Calculated properties

crystal; symmetry; case; functional; remark; result
TaN; P-6m2, no. 187; sodium diffusing by the vacancy mechanism, on the Ta sublattice, in a pair with one Ta vacancy; optB86b-vdW on r2SCAN geometries; "not checked against measurements; a structure wasn't relaxed in its final electronic state"; solute-vacancy binding energy (positive if they attract) 0.85 eV
reaction Al(N(CH3)2)* → Al* + N(CH3)2* on Al-terminated D023-ZrAl3(110); -; -; RPBE//rev-vdW-DF2; the barrier may be too low, as DFT didn't follow the whole path; activation barrier from the adsorbed reactant 0.48 eV
polar orthorhombic (Pca21) Hf0.5Zr0.5O2 with Mg on 6.25% of the cation sites and W on 6.25% of the cation sites; -; stress-free, one quasi-random Hf14Zr14Mg2W2O64 cell; r2SCAN+rVV10; -; "mean Bader charge of Mg 1.77 e; mean Bader charge of Hf 2.73 e; mean Bader charge of Zr 2.69 e; mean Bader charge of W 3.14 e; mean Bader charge of O -1.34 e"
pristine α-Al2O3(0001); -; "surface O atom (bonded to 3 Al, and to Ta of the adsorbate; level with the adsorbate-free surface's top heavy atom; one of 3 alike) beside intact adsorbed TaF5, at a coverage of 0.73/nm²"; r2SCAN ΔSCF on r2SCAN+rVV10 geometries; its lab check passed, but had no case like this; "core-level O 1s binding energy (from the vacuum level of the adsorbate-free surface, calibrated to one measured line) 536.40 eV; core-level O 1s binding-energy shift (relative to the substrate's own line) 1.07 eV; initial-state part of the O 1s shift (relative to the substrate's own line) 1.08 eV; final-state (screening) part of the O 1s shift (relative to the substrate's own line) -0.01 eV"
atomic H adsorbed on Ni-terminated δ-Ni2Si(100) (axes b < a < c) precovered with 7.6 H per nm²; -; 1.05 nm² cell; rev-vdW-DF2; -; "shortest bond from adsorbate H to surface Ni 1.58 Å; shortest bond from adsorbate H to surface Si 1.70 Å"
Al(C2H5)3 on the Al/Cu-terminated (101) facet of the θ phase of CuAl2; -; -; detailed balance with unit sticking on r2SCAN+rVV10//rev-vdW-DF2; "the same calculation in rev-vdW-DF2 missed its lab check on binding energies; some starts fell apart, so it may be short-lived"; "log10 of the desorption rate constant in s⁻¹ (200 °C) 3.8; log10 of the desorption rate constant in s⁻¹ (300 °C) 6.2; log10 of the desorption rate constant in s⁻¹ (400 °C) 7.9"
a-GeO2; -; reaction Ge-O + HBr → Ge-Br + H-O of one molecule with one Ge-O bond, single site chosen for a low-energy product: bond length 1.74 Å, Ge under attack with 4 O neighbors, departing O with 2 Ge neighbors and a bond angle of 136°; r2SCAN+rVV10; "this method missed its lab check on reaction energies; a learned potential made the glass; the attacked bond doesn't fully break"; "free energy of reaction (each gas at 1 bar, 25 °C) -0.53 eV; free energy of reaction (each gas at 1 bar, 400 °C) 0.04 eV; free energy of reaction (each gas at 1 bar, 900 °C) 0.77 eV"
Y at the (10-12)[1-210] symmetric tilt grain boundary of hcp Ru; -; Γ = 1/0.69 atoms/nm²; r2SCAN; only its sign was checked against measurements; "Rice-Wang change in the work of separation per solute atom (negative if embrittling) (solute at its most stable site on either fracture surface) -2.48 eV; change in the work of separation per area (solute at its most stable site on either fracture surface) -0.58 J/m²"
amorphous oxide of In and Ga in the atomic ratio 1:5; -; "Ga atom (bonded to 4 O; 3.60 Å from the defect) at interstitial H (charge -1; as H on metal; nearest metals Ga at 1.7 Å, In at 1.8 Å, Ga at 2.3 Å, In at 2.8 Å and Ga at 3.6 Å)"; HSE06 on r2SCAN geometries; "such values missed their lab check; a learned potential made the glass; usually not the lowest form at this charge; the sign means little, as η is near 1"; quadrupole coupling C_Q of ⁷¹Ga 21.9 MHz
the gas-phase dissociation BBr3(NHMe2) → BBr3 + HNMe2; -; -; PBE0-D3(BJ)//ωB97X-D3(BJ); not checked against measurements; bond dissociation energy at 0 K 1.47 eV
silicon (111) terminated atop every surface silicon atom by hydrogen, with 5.2 hydrogen per nm² exchanged for fluorine; -; one impact of a neutral 50 eV Ar atom, perpendicular incidence, path 1.28 Å from F lying 1.6 Å above the top and 1.25 Å from Si lying 0.1 Å below the top, slab temperature 0 K; PBEsol on r2SCAN geometries; "not checked against measurements; a longer run might end differently; one trajectory, not a mean"; lasting energy change (of the relaxed slab holding the Ar and whatever left it, at rest, over the untouched slab and the free projectile) 10.10 eV
the first transition state in the aqueous cleavage of the Si-N bond of Si(CH3)(NH2)2-NHSiH3 (a cluster model of SiCN) by HO2⁻ (keeping its O-O bond); -; "3 further explicit waters, etchant at 1 mol/L, associative path; at this point: Si-O forms"; B3LYP-D4/C-PCM; -; "Si-N distance (bond to the leaving group) 1.745 Å; magnitude of the imaginary frequency 101 cm-1; Si-O distance (forming bond) 2.284 Å; angle between the forming bond and the bond to the leaving group 79 degrees"